## fivefold site of ScF3(100), ligand transfer F* + BCl3 → Cl* + BFCl2, which hands Cl to a top Sc atom (originally bonded to 5 F; already with 1 Cl in place of as many F), lateral cell area of 1.62 nm²
rev-vdW-DF2//r²SCAN+rVV10 results
remark: r2SCAN+rVV10 missed its lab check on barriers; a higher saddle may lie on the way; a lower path may exist; other bonds change too; the barrier may be largely the molecule's release from another site; the product has a lower form; the saddle covers only part of the step; the saddle may be that of another motion
overall activation energy with desorption included, taken as the largest climb from any state to a later one: 1.24 eV

## Ge vacancy defect near the (001) Ge/GeO2 interface, d = 5.1 Å into Ge from interface 1, 4 bonded Ge neighbours
TASK results
remark: one site in one model; not converged with the cell's size; the same calculation in HSE06 missed its lab check
ε(0/-1) − E_VBM, Ge: 0.10 eV
ε(-1/-2) − E_VBM, Ge: 0.24 eV